DFT results

MoWPt4Si6 (Pm) was studied in DFT-r2SCAN, where its mean distance from Mo to its 10 nearest neighbours equals 2.669 Å and its mean distance from W to its 10 nearest neighbours equals 2.672 Å.